PdNi4 in C2/m was studied in PBE, where its D(E) averaged from about 0.4 eV below to about 0.4 eV above E_F equals 1.530 states/eV per atom, its spin polarization near E_F equals -66.33 % and its highest spin moment of any atom equals 0.749 Bohr magnetons.
Within r²SCAN, the neutral Al_Mo defect in TaNbMo2Al12 in Pmmm, orthorhombic (32-atom cell) is found to have a D(E) averaged from about 0.4 eV below to about 0.4 eV above E_F of 0.362 states/eV per atom.
A neutral Li-on-Sc antisite in LiCoSc2 in Fm-3m (32-atom cell) was studied in r2SCAN+rVV10, where its D(E) averaged from about 0.4 eV below to about 0.4 eV above E_F equals 0.656 states/eV per atom.
Within PBE, the Cl_Te defect in InTe in Fm-3m, cubic (1 in 16) is found to have a D(E) averaged from about 0.4 eV below to about 0.4 eV above E_F of 0.475 states/eV per atom.
TlAuP2 in R3m, rhombohedral was studied in PBEsol, where its D(E) averaged from about 0.4 eV below to about 0.4 eV above E_F equals 0.564 states/eV per atom.
Te substituting for Br in a sheet of TiBr3 (16.7% Te) was studied in RPBE, where its D(E) averaged from about 0.4 eV below to about 0.4 eV above E_F equals 0.275 states/eV per atom, its spin polarization near E_F equals 87.15 %, its net μ_spin per cell equals 1 Bohr magnetons and its highest spin moment of any atom equals 0.647 Bohr magnetons.
Within rev-vdW-DF2, a neutral Ru-on-Al antisite in TiNbRu4Al2 in R-3m (32-atom cell) is found to have a D(E) averaged from about 0.4 eV below to about 0.4 eV above E_F of 0.414 states/eV per atom.
The Ru_Co defect in B2 CoFe in Pm-3m, cubic (25% Ru) was studied in LAK, where its D(E) averaged from about 0.4 eV below to about 0.4 eV above E_F equals 0.240 states/eV per atom, its spin polarization near E_F equals 6.16 %, its net μ_spin per cell equals 18.7 Bohr magnetons and its highest spin moment of any atom equals 3.154 Bohr magnetons.